DFT results

crystal; symmetry; system; functional; remark; energy of the highest transition state relative to the substitutional impurity [eV]
Ta; P42/mnm; Pd migration by the interstitial mechanism; r2SCAN meta-GGA; this method missed its lab check; 4.57